Calculated properties

trigonal ScU3Co6Ge2 (No. 156) by PBEsol => density 12.51 g/cm³, mean distance to the nearest neighbour 2.501 Å, lattice constant a 5.060 Å, lattice constant c 7.528 Å, mean distance from U to its 16 nearest neighbours 2.907 Å, mean distance from Sc to its 16 nearest neighbours 2.924 Å
cubic PdSe2 (No. 205), substitutional Lu impurity at the Pd site (LuPd), 1-in-8 replacement by HSE06 => calculated gap between filled and empty levels 0.000 eV
tetragonal Ca2Cu3ZnGa4 (No. 115), neutral Zn-on-Ga antisite defect (ZnGa) (site 1 of 3), 30-site supercell, all Δμ = 0 relative to the elemental phases by HSE06 (remark: doubtful: it includes the strain energy of another functional's geometry) => formation energy 0.3 eV
orthorhombic Rb2As3 (No. 69), neutral As self-interstitial (As_i), 30-atom host supercell, As-rich regime by PBEsol => formation energy 1.1 eV
rhombohedral MgMnIn4S8 (No. 160) by SCAN+rVV10 => net magnetic moment 0.4 μB/atom
Sc4ZrN4 (I4/m) by r2SCAN => calculated band gap 0.0 eV
trigonal HfCo2P2 (No. 164), (11-20)-oriented surface, 12.7 Å thick layer by PET-OMat-S (machine-learned potential) => surface energy 1.8 J/m2
cubic Ti4Co7Ge6 (No. 229), substitutional Sn impurity at the Co site (SnCo) (6-fold site), 1-in-14 replacement by r2SCAN (remark: doubtful) => net spin moment of the cell 18.2 μB
cubic SrAuBi (No. 216) by r2SCAN => lattice constant a 7.135 Å, density 9.024 g/cm³, mean distance to the nearest neighbour 3.090 Å, mean distance from Au to its 8 nearest neighbours 3.090 Å
orthorhombic W2Co4NiPt (No. 65) by PBEsol => density of states within about 0.4 eV of the Fermi level 0.898 states/eV per atom, energy of mixing from WCo2Pt and WCo2Ni in the P4/mmm structure -3.410 meV/atom
SnGe2STe2 (P3m1), neutral Sn vacancy, 24-atom cell, from the pure elements by MS0 (remark: doubtful: it includes the strain energy of another functional's geometry) => formation energy 0.7 eV
Sn4GeSSe9 (Cm), sheet, 1 layer by HSE06+D3(BJ) (remark: doubtful) => electron affinity 5.2 eV
monoclinic Pd3Au2AgSn6 (No. 12), (100)-oriented surface, 13.2 Å thick layer by PBEsol => work function 4.4 eV
tetragonal Mg3Zn2In (No. 123), (110)-oriented surface, 6.9 Å thick layer by r2SCAN+SOC (remark: doubtful: it includes the strain energy of another functional's geometry) => surface energy 0.7 J/m2
hexagonal Sr2NiZn2P3 (No. 194), substitutional Zr impurity at the Sr site (ZrSr), 1-in-12 replacement by PBEsol => density of states within about 0.4 eV of the Fermi level 0.266 states/eV per atom
hexagonal Ru7Rh5 (No. 187), substitutional Ag impurity at the Rh site (AgRh) (next to 12 Rh), 20% Ag doping by PBEsol => lattice constant a 2.697 Å, lattice constant c 25.97 Å, mean distance from the doped site to its 12 nearest neighbours 2.772 Å, change in volume per atom 1.785 %